Simulation summary

[HSE06@PBE] ZnGaPS (R3m): calculated energy gap = 2.74 eV
[PBE] Rb3Au3Sb2 (R-3m): calculated direct band gap = 1.231 eV
[PBE] Hg2SeTe (P3m1) (remark: doubtful): E_form = -0.16 eV per atom
[r²SCAN+rVV10] Cd2SSe (P-4m2): second-order elastic constant C13 = 53.21 GPa, second-order elastic constant C33 = 69.37 GPa, second-order elastic constant C44 = 22.49 GPa, ν_VRH = 0.381, vL (polycrystal) = 3.898 km s⁻¹, polycrystalline shear wave velocity = 1.708 km s⁻¹
[AM05] IrPtGeSi (Pm) (remark: doubtful: it includes the strain energy of another functional's geometry): E_form = -0.61 eV per atom
[MACE-MPA-0 (machine-learned potential)] LaFeO3 (Imma): total-energy difference E − E_Pm-3m = -93.11 meV/atom
[PBE] SiGe5N8 (Pm), +1% isotropic strain within the (001) plane: mean in-plane stress σ∥ (positive = tensile) = 3.398 GPa
[MACE-MPA-0 (machine-learned potential)] FePt2Ni (Pmmm), +2.4% uniaxial strain along [001], other dimensions held: elastic strain energy = 8.434 meV/atom, axial stress under uniaxial loading (tensile positive) = 7.757 GPa
[LDA] Hg2AsBr (R3m): K0 = 36 GPa
[LDA] La7Pd3 (P6_3mc): DOS near EF (about ±0.4 eV) = 1.256 states/eV per atom
[PET-MAD-S 1.6 (machine-learned potential)] Li4Cd2CS2 (P4/mmm): lowest Γ-point phonon frequency excluding acoustic modes (imaginary reported as negative) = -81.28 1/cm
[PBEsol] Sn2GeSi5 (Cm): E_form = 0.14 eV per atom
[rSCAN] TaNb2CN2 (C2) (remark: doubtful: it includes the strain energy of another functional's geometry): E_form = -1.05 eV per atom
[PBEsol] TiTaAl2 (Pmmm), at 3 GPa: atomic volume = 15.7 Å3/atom
[LDA] wurtzite indium antimonide: K0 = 47 GPa; vs experiment: InSb (zincblende, F-43m): bulk modulus 48.3 GPa
[PBE+D3(BJ)] AgO4I (I-42m), -1% biaxial strain in the (001) plane: (001) out-of-plane strain = 1.307 %
[revTPSS] CoPtNiSi6 (P3m1) (remark: doubtful: it includes the strain energy of another functional's geometry): E_form = -0.47 eV per atom
[LDA] EuPb3 (Pm-3m) (remark: not the ground state): maximum site-projected spin moment = 6.688 μ_B
[PBEsol] OsRu3As8 (C2/m), on the lattice of OsRu3P8: calculated direct band gap = 1.013 eV
[GFN1-xTB (tight binding)] ZrGeSi4N8 (Pm), -1.2% biaxial strain in the (001) plane: atomic volume = 11.8 Å3/atom
[PET-OMat-S (machine-learned potential)] TiWNi2Si4 (P2/m), at a pressure of 4 GPa: atomic volume = 13.0 Å3/atom
[PBE] Sn3SiGe4 (P3m1) (remark: without LO-TO splitting): highest-frequency Γ mode without LO–TO splitting = 344 1/cm
[PBEsol] KBC7 (Amm2) (remark: doubtful): harmonic mean of the directional hole effective masses = 0.108 mₑ
[PBE] Ga4Al2P3As3 (Cm), +1% uniaxial strain along [010]: atomic volume = 22.3 Å3/atom
[PBE+U] EuAu4Pb6 (I-42m): maximum site-projected spin moment = 6.750 μ_B
[PBEsol] WSSe, sheet, +1.6% biaxial strain in its plane: mean NN distance = 2.454 Å, thickness between the outermost atoms = 3.205 Å, minimum distance from S to its nearest neighbors = 2.416 Å, largest S–ligand distance in the first coordination shell = 2.416 Å
[PBE] cubic double perovskite strontium chromium rhenium oxide, -3% isotropic strain within the (111) plane (remark: doubtful): atomic volume = 11.8 Å3/atom
[PBE0] Li6PBi (P-6m2), +1.5% biaxial strain in (0001), no Poisson relaxation: calculated energy gap = 1.42 eV
[PBE] IrCuAl3 (P3m1), lattice parameters set to NiCuAl3 values: DOS near EF (about ±0.2 eV) = 0.191 states/eV per atom
[rev-vdW-DF2] BaSrHf2O6 (P4/mmm), +3.6% shear strain between [110] and [001]: average electron effective mass = 0.45 mₑ
[LDA] Zn2HgS2Se (Cm): E_form = -0.62 eV per atom
[r2SCAN] BaCaTi2O6 (Amm2), -1% isotropic strain within the (001) plane: atomic volume = 12.1 Å3/atom